Computed values

H interstitial near the interface between Al2O3 and In-terminated InP(001), 0.3 Å into the InP from interface 2, the lower cation-terminated (001) face of InP against Al2O3, bonded to 1 O at charge +1, bonded to 1 O at charge -1 by TASK (remark: one site in one model; shallow levels aren't counted; includes a wider rearrangement of the stack; the H stays a proton, with its electrons on the stack's own atoms) -> stable charge state at the VBM of InP 1 e, q (E_F at InP CBM) 0.00 e